Within r2SCAN+rVV10, Ge substituting for Ga in InGaSSe (space group C2/m) (1 in 6) is found to have a net μ$_{spin}$ per cell of 1 μB and a maximum local spin moment of 0.189 μB.
A rhodium substitutional on molybdenum in rhombohedral molybdenum disulfide (1/16 substitution) was studied in MS1, where its net μ$_{spin}$ per cell equals 3 μB and its maximum local spin moment equals 0.559 μB.
A vanadium substitutional on cadmium (site 1 of 2) in Mg$_2$Cd$_3$Te$_5$ (magnesium cadmium telluride) (space group Cm) (1/9 substitution) was studied in MGGAC, where its net μ$_{spin}$ per cell equals 3 μB and its maximum local spin moment equals 2.644 μB.
Within optPBE-vdW, neutral interstitial oxygen in Pt-Ni compound Pt$_3$Ni$_5$ (space group Cmmm) (supercell size: 32 atoms) (remark: doubtful) is found to have a net μ$_{spin}$ per cell of 16.25 μB.
A neutral P vacancy (site 4 of 5) in InGaAl3P5 (space group Cm) (30-atom cell) was studied in DFT (r2SCAN), where its net μ$_{spin}$ per cell equals 1.001 μB and its maximum local spin moment equals 0.100 μB.
A carbon substitutional on nitrogen in Rb$_2$TeN$_2$ (space group C2/c) (1/12 substitution) was studied in DFT-PBEsol, where its net μ$_{spin}$ per cell equals 1 μB and its maximum local spin moment equals 0.151 μB.
Within vdW-DF-C09, a neutral aluminum vacancy (site 6 of 6) in Al$_3$NP$_2$ (space group P3m1) (supercell size: 48 atoms) (remark: doubtful: the moment doesn't fit the electron count, so bands are partly filled on this k-mesh) is found to have a net μ$_{spin}$ per cell of 1.942 μB and a maximum local spin moment of 0.489 μB.
A tin substitutional on chromium in Na$_2$ScCrO$_4$ (sodium scandium chromium oxide) (space group P2/m) (1/4 substitution) was studied in EV93, where its net μ$_{spin}$ per cell equals 7.997 μB and its maximum local spin moment equals 2.824 μB.
Al substituting for Si (site 4 of 4) in HfSi2C3 (space group P3m1) (6.25% Al) was studied in DFT (r2SCAN) (remark: doubtful: the moment doesn't fit the electron count, so bands are partly filled on this k-mesh), where its net μ$_{spin}$ per cell equals 0.748 μB and its maximum local spin moment equals 0.077 μB.
A sulfur substitutional on oxygen (site 1 of 3) in ScMnO$_3$ (scandium manganese oxide) (space group P2$_1$/c) (1/24 substitution) was studied in DFT (LDA) (remark: not the ground state), where its net μ$_{spin}$ per cell equals 32 μB and its maximum local spin moment equals 3.861 μB.
Within DFT (r2SCAN), a lithium substitutional on germanium in phenacite-type germanium nitride (1/18 substitution) is found to have a net μ$_{spin}$ per cell of 3 μB and a maximum local spin moment of 0.628 μB.
Within DFT-PBEsol, Gd$_6$AsO$_8$ (space group Cm) (two solute atoms far from each other) is found to have a net μ$_{spin}$ per cell of 84 μB and a maximum local spin moment of 6.853 μB.
Within DFT-PBEsol, Nb substituting for Cu (site 1 of 2) in kesterite Cu2ZnSnSe4 (space group I-4) (1 in 10) (remark: doubtful: the moment doesn't fit the electron count, so bands are partly filled on this k-mesh) is found to have a net μ$_{spin}$ per cell of 0.881 μB and a maximum local spin moment of 0.491 μB.
The neutral zinc self-interstitial in MgCdZnO$_3$ (magnesium cadmium zinc oxide) (space group P6$_3$mc) (supercell size: 48 atoms) was studied in r2SCAN+D3(BJ) (remark: doubtful), where its net μ$_{spin}$ per cell equals 0.192 μB and its maximum local spin moment equals 0.009 μB.
A neutral silicon vacancy in Sn$_2$GeSi$_3$N$_8$ (space group R3m) (supercell size: 28 atoms) was studied in DFT-PBEsol (remark: doubtful: the moment doesn't fit the electron count, so bands are partly filled on this k-mesh), where its net μ$_{spin}$ per cell equals 2.345 μB and its maximum local spin moment equals 0.379 μB.
Within PBEsol+D3(BJ), a neutral tellurium vacancy in CsLaTe$_2$ (cesium lanthanum telluride) (space group P6$_3$/mmc) (supercell size: 32 atoms) (remark: doubtful: the moment doesn't fit the electron count, so bands are partly filled on this k-mesh) is found to have a net μ$_{spin}$ per cell of 1.333 μB and a maximum local spin moment of 0.322 μB.
Within hybrid DFT (HSE06), a neutral N interstitial in VMnGaC (space group P-3m1) (32-atom cell) (remark: doubtful) is found to have a net μ$_{spin}$ per cell of 23.66 μB.
Within vdW-DF-cx, a neutral germanium antisite on the vanadium site in SrGeV$_2$O$_8$ (space group P$\bar{3}$) (supercell size: 36 atoms) is found to have a net μ$_{spin}$ per cell of 1 μB and a maximum local spin moment of 0.564 μB.
Within optB86b-vdW, a chlorine substitutional on oxygen (2-fold site) in CaP$_2$O$_4$H$_4$ (space group C2/c) (1/16 substitution) is found to have a net μ$_{spin}$ per cell of 1 μB and a maximum local spin moment of 0.267 μB.
A neutral germanium vacancy (site 2 of 2) in ScGe$_2$TaO$_8$ (space group I$\bar{4}$) (supercell size: 24 atoms) was studied in r2SCAN+D3(BJ)-ATM, where its net μ$_{spin}$ per cell equals 4 μB and its maximum local spin moment equals 0.794 μB.
Within r2SCAN+rVV10, a silver substitutional on tungsten in scheelite-type barium tungstate (1/4 substitution) is found to have a net μ$_{spin}$ per cell of 3 μB and a maximum local spin moment of 0.751 μB.
S substituting for F (3-fold site) in LiSr3Be3B3O9F4 (space group R3m) (1 in 8) was studied in DFT-PBEsol, where its net μ$_{spin}$ per cell equals 1 μB and its maximum local spin moment equals 0.315 μB.
Within DFT-PBEsol, Cd substituting for Ag in Cs2AgNbS4 (space group P-1) (1 in 4) (remark: doubtful: it relaxed to a cell whose proportions differ from the given one's by over 8%) is found to have a net μ$_{spin}$ per cell of 1 μB and a maximum local spin moment of 0.277 μB.
A cadmium substitutional on indium (next to 4 As) in Ga$_4$In$_3$P$_3$As$_4$ (space group R3m) (1/9 substitution) was studied in hybrid DFT (HSE06) (remark: doubtful), where its net μ$_{spin}$ per cell equals 0.000 μB and its maximum local spin moment equals 0.000 μB.
A bromine substitutional on oxygen (4-fold site) in Zr$_3$GeO$_8$ (space group Fmm2) (1/16 substitution) was studied in DFT-PBEsol, where its net μ$_{spin}$ per cell equals 0.999 μB and its maximum local spin moment equals 0.268 μB.
Within DFT-PBEsol, a neutral Au-on-Mg antisite in MgAu2O4 (space group C2/c) (28-atom cell) (remark: doubtful: it relaxed to a cell whose proportions differ from the given one's by over 8%) is found to have a net μ$_{spin}$ per cell of 0.999 μB and a maximum local spin moment of 0.395 μB.
An antimony substitutional on titanium in Rb$_2$Cu$_2$TiS$_4$ (rubidium copper titanium sulfide) (space group P4$_2$/mcm) (1/4 substitution) was studied in DFT-PBEsol (remark: doubtful), where its net μ$_{spin}$ per cell equals 0.333 μB and its maximum local spin moment equals 0.084 μB.
Within DFT-PBEsol, a nickel substitutional on zinc in chalcopyrite zinc germanium arsenide (6.25% Ni doping) (remark: doubtful: the moment doesn't fit the electron count, so bands are partly filled on this k-mesh) is found to have a net μ$_{spin}$ per cell of 0.713 μB and a maximum local spin moment of 0.272 μB.
Neutral interstitial lithium in V$_3$O$_7$ (trivanadium heptoxide) (space group Pmmn) (supercell size: 40 atoms) was studied in r2SCAN+D3(BJ), where its net μ$_{spin}$ per cell equals 4.999 μB and its maximum local spin moment equals 0.693 μB.
A neutral chlorine vacancy in CoTcCl$_6$ (cobalt technetium chloride) (space group P$\bar{3}$1m) (supercell size: 24 atoms) was studied in vdW-DF-cx (remark: doubtful: the moment doesn't fit the electron count, so bands are partly filled on this k-mesh), where its net μ$_{spin}$ per cell equals 10.68 μB and its maximum local spin moment equals 2.288 μB.
A palladium substitutional on magnesium (site 1 of 2) in β-magnesium molybdate (space group C2/m) (1/4 substitution) was studied in r2SCAN+rVV10, where its net μ$_{spin}$ per cell equals 2 μB and its maximum local spin moment equals 1.336 μB.
A neutral Na-on-Ni antisite in Na2NiSnO4 (space group P2/m) (32-atom cell) was studied in DFT (LDA), where its net μ$_{spin}$ per cell equals 5 μB and its maximum local spin moment equals 1.278 μB.